Calculated properties

compound  system  method  remark  result
Zn-substituted Si3Ge (P-4m2, 6.25% of Ge atoms replaced, dopant density 7.5×10²⁰ cm⁻³)  ordered alloy, neutral dopants in a periodic supercell, undoped r2SCAN lattice parameters  r²SCAN  not checked against measurements  mean linear lattice strain if the cell were freed -0.020 %; lattice strain along c if the cell were freed 0.278 %; lattice strain perpendicular to c if the cell were freed -0.168 %; linear lattice strain per dopant density -0.26 Å³; calculated change in the band gap from the dopants' lattice strain alone -0.024 eV
Si-doped GaSb (F-43m, 5.5×10²⁰ cm⁻³, 3.12% of Sb sites substituted)  periodic neutral dopants, pristine r2SCAN+rVV10 cell  r²SCAN  -  mean linear lattice strain if the cell were freed -0.300 %; linear lattice strain per dopant density -5.46 Å³